DFT results

According to r2SCAN, a C interstitial defect in baddeleyite (zirconium dioxide) (net spin moment: 1 μB for charge -1, 0 μB for charge -2, metastable defect configuration for charge -1) (remark: one charge is never the lowest (negative U); the host also self-traps holes; such values missed their lab check) has an emission FWHM at 0 K for hole capture in charge state -2 of 0.52 eV.
At the r2SCAN level, As on In's site in zinc-blende InP (F-43m) (net spin 0 μB at charge +2 and 1 μB at charge +1) (remark: such values missed their lab check) shows a luminescence band width at 0 K for capture of an electron by the defect with charge +2 of 0.19 eV.
According to HISS, a substitutional Zn atom next to a Co interstitial defect in silicon (Si) (spin-polarized, total moment 1 μB at charge state 0 and 2 μB at charge state -1) (remark: the spin is unsure; such values missed their lab check) has a luminescence band width at 0 K for capture of an electron by the defect with charge 0 of 0.15 eV and an emission FWHM at 0 K for hole capture in charge state -1 of 0.13 eV.
At the HISS level, Co on Hf's site in HfSiO4 (I41/amd) (net spin 3 μB at charge -2 and 2 μB at charge -3) (remark: such values missed their lab check) shows an emission FWHM at 0 K for hole capture in charge state -3 of 0.55 eV.